Simulation summary

monoclinic ZrO2, Te substitutional on O, charge +1, spin 1/2, on the O site with 3 Zr at a mean 2.09 Å, about C1 symmetry, nucleus: Zr with 6 O at 2.04 to 2.31 Å and 1 Te at 2.71 Å, 2.71 Å from the atom with the most spin | PBEsol on HSE06 geometries (remark: this charge is never the stable one; the sign means little, as η is near 1) | ⁹¹Zr nuclear quadrupole coupling constant (NQCC): 25.8 MHz